DFT results

An Al atom (in CH3Al; bonded to C, and to 3 Si and 3 Co of the surface) of reacted AlHMe2 (split into CH3Al (on Co and Si), H (on Co and Si) and CH3 (on Si)) on adsorbate-free (111) surface of CoSi2 with Si/Co/Si as its top three atomic layers (areal coverage of 0.91 per square nanometer) was studied in r²SCAN on r²SCAN+rVV10 geometries (remark: other products may be lower), where its ground-state Bader charge of Al equals 2.07 e, its Bader charge on core-ionised Al, counting the hole's positive charge equals 0.86 e and its adsorbate's uptake of Bader electrons in response to core ionisation (overstates the charge transfer) equals 2.05. SiCl4 adsorbed on α-cristobalite SiO2(101) with 4.9 NH2 per nm² (coverage 0.61 per nm², intact) was studied in r²SCAN+rVV10 (remark: the surface is metastable, as it has a lower form), where its E_def(surface) equals 0.45 eV, its deformation energy of the adsorbate equals 1.42 eV, its interaction energy of adsorbate and substrate frozen in their adsorbed geometries equals -2.40 eV, its adsorption energy contribution from nonlocal vdW correlation equals -0.34 eV, its ΔZPE of adsorption equals 0.01 eV and its top harmonic vibrational wavenumber of the adsorbate equals 534 cm-1. Within CCSD(T)//ωB97X-D3(BJ), gaseous PO2I (name: iododioxophosphorus) (remark: not checked against measurements) is found to have a vertical ionization energy of 10.88 eV, an IP_ad of 10.64 eV, a vertical electron affinity of 0.94 eV, an adiabatic electron affinity of 2.33 eV and a VDE of the anion of 3.27 eV. Within optB88-vdW//r²SCAN+rVV10, the reaction Ru(dmbd)(CO)3 → Ru(dmbd)(CO)2* + CO (Ru(dmbd)(CO)3 = tricarbonyl(2,3-dimethylbutadiene)ruthenium) at a full inhibitor layer of acetic acid (bound by AcOH + NH2* → C2H3O2* + NH3; 4.3 per nm²), less one molecule per cell, on non-crystalline Si3N4 with 4.3 surface NH2 and 4.3 surface NH per square nanometer (1.16 nm² supercell) (remark: not checked against measurements; its edge-sharing tetrahedra may be unusually reactive; one patch of a glass that a learned potential made; the separated products may be too high; the slab has a lower form) is found to have an E(separated products) − E(separated reactants) of 0.42 eV. An N atom (in C6H19AlN3; bonded to 2 C and Al; one of 2 alike) of reacted Al(NMe2)3 (turned into C6H19AlN3 (with H from the slab, on Si)) on Si(100)-(2×1), with one H on each dimer atom (coverage 0.85 per nm²) was studied in r²SCAN ΔSCF on r²SCAN+rVV10 geometries (remark: its lab check passed, but had no case like this; other products may be lower), where its N 1s binding energy (referenced to the vacuum level of the adsorbate-free surface, calibrated to one measured line) equals 402.33 eV. the clean W-terminated WC(0001) surface with an adsorbed Ru_6 cluster (without surface reaction) was studied in RPBE (remark: the same calculation in r2SCAN+rVV10 missed its lab check), where its energy of the heaped or upright form less the flat-lying form equals 2.85 eV. CH3N(CH)CH3* → N(CH3)2* + CH* on Al/Ni-terminated NiAl(110) was studied in harmonic transition-state theory on optB88-vdW//rev-vdW-DF2 (remark: the same calculation in rev-vdW-DF2 missed its lab check on barriers), where its log10 of the rate constant of the forward reaction in s⁻¹ at 200 °C equals 5.0, its log10 of the rate constant of the forward reaction in s⁻¹ at 300 °C equals 6.6, its log10 of the rate constant of the forward reaction in s⁻¹ at 400 °C equals 7.7 and its log₁₀(k_−1/s⁻¹), reverse step, per site with θ = 1 for each reacting adsorbate, T = 300 °C equals 4.7. An In atom (neighbours O at 2.07, 2.07, 2.13, 2.36 and 2.38 Å; nearest metal Ga at 2.96 Å) in amorphous InGaZnO4 generated with a cooling rate of 270 K/ps (defect-free quenched configuration #7) was studied in HSE06 ΔSCF on r²SCAN geometries (remark: not checked against measurements; a learned potential made the glass), where its ΔEB(In 3d) with respect to the pristine-film In average equals 0.32 eV. An In atom (bonded to 5 O at 2.05 to 2.29 Å) in amorphous InGaZnO_x (In/Ga/Zn molar ratio 2/1/1) (defect-free quenched configuration #3) was studied in LAK on r²SCAN geometries (remark: such values missed their lab check, which had only other elements; a learned potential made the glass), where its ¹¹⁵In NQCC (C_Q) equals 168 MHz. Within ωB97M-V/SMD//B3LYP-D4, Ge–H bond cleavage in Ge(OH)3-H by HF2⁻ in aqueous solution (microsolvated by 3 extra waters, 1 mol/L etchant, associative route) (remark: this method missed its lab check; the change with temperature is unreliable; ωB97M-V's barriers for Ge and SiGe are far above those from measured etch rates) is found to have a maximum Gibbs energy rise from the reactants or any minimum to a later transition state at 80 °C of 122.9 kJ mol⁻¹ and a per-bond log10 TST rate (rate in s⁻¹) for 1 M etchant at T = 80 °C of -5.3. Within r²SCAN+rVV10, a surface Mo atom (bonded to O and 10 Mo, and to O of the adsorbate; 1.2 Å below the adsorbate-free surface's top heavy atom; one of 2 alike) beside reacted Si(OEt)4 (split into C6H15O3Si (on Mo and O) and C2H5O (on Mo)) on Mo(110)-(2×1) with 0.5 ML of O in threefold hollow sites (areal coverage of 0.89 per square nanometer) (remark: other products may be lower) is found to have an interatomic distance between bonded Mo and O atoms of 2.04 Å, a smallest bonded Mo–Mo distance of 2.59 Å, a longest Mo–Mo bond of 3.14 Å and a length of the Mo-O bond to the adsorbed species of 2.11 Å. Within RPBE on r²SCAN+rVV10 geometries, one Ti atom on a free-standing pristine MoS2 monolayer with the trigonal prismatic 1H structure (remark: not checked against measurements; assumes that the spin changes freely) is found to have a through-plane migration barrier across the sheet from the landing site of 2.44 eV. Within ωB97M-V//ωB97X-D3(BJ), the gas-phase dissociation Zr(CH2tBu)Cl3 → Zr(CH2tBu)Cl2 + Cl (remark: not checked against measurements) is found to have a dissociation energy at 0 K of 5.10 eV. Within B2GP-PLYP-D3(BJ)//ωB97X-D3(BJ), the gas-phase dissociative ionization e⁻ + ReOF5 → ReOF4 + F⁺ + 2 e⁻ (remark: not checked against measurements) is found to have an Eth (thermochemical, 0 K) of 20.27 eV. initially bare MgO(100) with 0.7 O per nm² removed and 2 F put in place of each (1.41 nm² surface cell) was studied in r²SCAN+rVV10, where its average Bader charge on added F atoms coordinated to 2 Mg equals -0.91 e and its average F–Mg distance for added F with 2 bonded Mg neighbours equals 2.042 Å. The band of the antisymmetric deformation of CH3 bonded to Si (mixed with the antisymmetric deformation of CH3 bonded to Ru and Si; 2 modes per cell) at the reacting site before the step Cl* + SiMe3* → SiMe3Cl (earlier: SiMe3Cl dissociates at its bond to Cl) on bare Ru(0001) (1.0 nm² cell) was studied in r²SCAN+rVV10 (remark: such values missed their lab check in r2SCAN+rVV10), where its intensity-weighted band centre (harmonic) equals 1435 cm-1 and its harmonic wavenumber with deuterium substituted for hydrogen equals 1039 cm-1. Within r²SCAN+rVV10, polar orthorhombic (Pca21) ZrO2 with Al on 12.5% of the cation sites and Nb on 12.5% of the cation sites (no applied stress, one SQS realization with cell contents Zr24Al4Nb4O64) (remark: not checked against measurements) is found to have a computed band-gap energy (counting any defect levels) of 3.5 eV. Within ωB97M-V//r²SCAN+rVV10, the reaction C4H10N* + H2O → BuNH2 + OH* at a full inhibitor layer of butylamine (bound by BuNH2 + OH* → C4H10N* + H2O; 4.2 per nm²) on amorphous HfO2 with 6.7 OH/nm² (1.19 nm² supercell) (remark: r2SCAN+rVV10 missed its lab check on layers' densities and losses; a higher saddle may lie on the way; a lower path may exist; an unconfirmed saddle; one patch of a glass that a learned potential made) is found to have a reaction barrier from the adsorbed state of 0.99 eV and a transition-state energy referenced to the reactants at infinite separation of 0.26 eV. dissociative electron attachment to gas-phase InBr3(py) yielding Br⁻ and InBr2(py) (py: pyridine) was studied in r²SCAN-D4//ωB97X-D3(BJ) (remark: not checked against measurements), where its Eth (thermochemical, 0 K) equals 0.11 eV. Within PBE0-D3(BJ)//ωB97X-D3(BJ), the reaction Se(CF3)(g) + e⁻ → Se⁻(g) + CF3(g) (remark: not checked against measurements) is found to have an Eth (thermochemical, 0 K) of 0.59 eV. Slip along [010] on the (201) plane of Ag3Sn [Pmmn] (slip between neighbouring atomic layers 1.70 Å apart, cell setting with b < c < a) was studied in LDA on r²SCAN geometries (remark: not checked against measurements), where its γus (normal relaxation only) equals 907 mJ/m². Within HSE, V_O with added N near the a-SiO2/a-InGaZnO4 interface (z = 6.4 Å into amorphous InGaZnO4, with z = 0 at interface 1) (remark: one site in one model; this method missed its lab check) is found to have a Fermi contact coupling of 14N at the atom carrying the most spin, charge state +4 of 45.0 MHz. Within r²SCAN+rVV10//rev-vdW-DF2, the loss of one H atom from adsorbed Hf(NH2)Cl to the Hf/N-terminated HfN(100) surface, leaving Hf(NH)Cl* and H* (remark: this method puts whole depositions too far uphill; the program warned about an electronic state) is found to have a ΔE of reaction with adsorbates at infinite separation of -0.53 eV. Within HISS, near-interface H interstitial in SiO2/Si(110) (0.0 Å into the Si from interface 2, bonded to 1 O at charge +1, bonded to 1 Si at charge -1) (remark: one site in one model; its depth differs with its charge; the same calculation in HSE06 missed its lab check) is found to have a defect level (+1/-1) above EV of silicon of 1.09 eV.